Simulation summary

* α-quartz silica (P3221), (C_O + K_i) complex, charge -1, atom: C with 3 Si at 1.75 to 1.76 Å, part of the defect: PBEsol ΔSCF on r2SCAN geometries (remark: such values missed their lab check) C 1s binding energy minus that of carbon substituting for silicon in charge state 0 -10.83 eV
* hydroxylated monoclinic ZrO2(-111), with 4.5 bridging OH per nm², C atom (bonded to H, 2 C and Co; one of 5 alike) of intact adsorbed CoCp(CO)2, coverage 0.75 per nm²: PBEsol ΔSCF on r2SCAN+rVV10 geometries (remark: not checked against measurements) core-level C 1s binding-energy shift (relative to C bonded to H, 2 C and Co in gaseous CoCp(CO)2) -0.56 eV